Calculated properties

Calculations on Ta substituting for one Mo atom at a depth of 3.1 Å in Si-terminated tetragonal MoSi₂(112) with r2SCAN+rVV10 on rescaled rev-vdW-DF2 geometries (remark: the same calculation in rev-vdW-DF2 missed its lab check on pure metals) yield a substitution energy (Ta taken from solid Ta, Mo returned to solid Mo) of 0.50 eV and a segregation energy (from the like site 5.0 Å deep, negative if this site is favored) of -0.07 eV.
With rev-vdW-DF2, we obtain for a single platinum solute atom on a substitutional site 1.8 Å below the (100) surface of iridium (remark: this method missed its lab check on pure metals; the real surface reconstructs, unlike this one) a substitution energy (Pt taken from solid Pt, Ir returned to solid Ir) of 0.34 eV and a segregation energy (from the like site 3.8 Å deep, negative if this site is favored) of 0.16 eV.
With r2SCAN+rVV10 on rescaled rev-vdW-DF2 geometries, we obtain for As_Ti in TiSi₂(111) (C54 phase, Si-terminated, site depth 1.8 Å) (c > b > a cell setting, As does not stay on the site when relaxed) (remark: the same calculation in rev-vdW-DF2 missed its lab check on pure metals; the clean surface is partly reconstructed; metastable, as the impurity lies lower away from the site) a substitution energy (As taken from gaseous AsH3 minus 3/2 H2, Ti returned to solid Ti) of 2.62 eV and a segregation energy (from the like site 4.7 Å deep, negative if this site is favored) of -1.48 eV.
Calculations on I in place of one Ti atom 5.1 Å below the Si/Ti-terminated Ti5Si3(0001) surface (I relaxes off the site) with RPBE on rescaled rev-vdW-DF2 geometries (remark: the same calculation in rev-vdW-DF2 missed its lab check on pure metals; a whole plane shifted sideways, so it may depend on the slab's size) yield a substitution energy (I taken from gaseous HI minus ½ H2, Ti returned to solid Ti) of 4.07 eV.
Calculations on Ni/Si-terminated NiSi(010) with one Ni atom 5.0 Å below the surface replaced by W (lattice parameters b < a < c) with RPBE on rescaled rev-vdW-DF2 geometries (remark: the same calculation in rev-vdW-DF2 missed its lab check on pure metals) yield a substitution energy (W taken from solid W, Ni returned to ferromagnetic solid Ni) of 2.05 eV.
With RPBE on rescaled rev-vdW-DF2 geometries, we obtain for S in place of one Si atom 4.2 Å below the Ru/Si-terminated CsCl-type RuSi(110) surface (remark: the same calculation in rev-vdW-DF2 missed its lab check on pure metals) a substitution energy (S taken from gaseous H2S minus H2, Si returned to solid Si) of 2.56 eV.
Calculations on a single platinum solute atom on a substitutional site 0.7 Å below the (101̄0) surface of ruthenium with RPBE on rescaled rev-vdW-DF2 geometries (remark: the same calculation in rev-vdW-DF2 missed its lab check on pure metals) yield a substitution energy (Pt taken from solid Pt, Ru returned to solid Ru) of -0.42 eV and a segregation energy (from the like site 4.6 Å deep, negative if this site is favored) of -0.36 eV.
Calculations on Cu substituting for one Rh atom 2.2 Å beneath the stepped Rh(211) surface with r2SCAN+rVV10 on rescaled rev-vdW-DF2 geometries (remark: the same calculation in rev-vdW-DF2 missed its lab check on pure metals; the slab may have a lower magnetic state) yield a substitution energy (Cu taken from solid Cu, Rh returned to solid Rh) of 0.08 eV and a segregation energy (from the like site 4.5 Å deep, negative if this site is favored) of -0.32 eV.
With r2SCAN+rVV10 on rescaled rev-vdW-DF2 geometries, we obtain for C in place of one W atom in the top plane of the W(110) surface (C relaxes off the site) (remark: the same calculation in rev-vdW-DF2 missed its lab check on pure metals) a substitution energy (C taken from gaseous CH4 minus 2 H2, W returned to solid W) of 2.81 eV and a segregation energy (from the like site 4.4 Å deep, negative if this site is favored) of -1.91 eV.
With r2SCAN+rVV10 on rescaled rev-vdW-DF2 geometries, we obtain for Al/Ir-terminated IrAl(110) with one Ir atom 2.3 Å below the surface replaced by Ti (remark: the same calculation in rev-vdW-DF2 missed its lab check on pure metals) a substitution energy (Ti taken from solid Ti, Ir returned to solid Ir) of 0.52 eV and a segregation energy (from the like site 4.4 Å deep, negative if this site is favored) of -1.24 eV.
Calculations on Ru substituting for one Mo atom in the first layer of the Mo(110) surface with RPBE on rescaled rev-vdW-DF2 geometries (remark: the same calculation in rev-vdW-DF2 missed its lab check on pure metals) yield a substitution energy (Ru taken from solid Ru, Mo returned to solid Mo) of -0.04 eV and a segregation energy (from the like site 4.4 Å deep, negative if this site is favored) of -0.63 eV.
Calculations on Ge in place of one Al atom in the top plane of the Al-terminated γ-TiAl(110) surface (indices of the four-atom cell) with r2SCAN+rVV10 on rescaled rev-vdW-DF2 geometries (remark: the same calculation in rev-vdW-DF2 missed its lab check on pure metals; the slab may have a lower magnetic state) yield a substitution energy (Ge taken from solid Ge, Al returned to solid Al) of -0.63 eV and a segregation energy (from the like site 5.5 Å deep, negative if this site is favored) of -0.34 eV.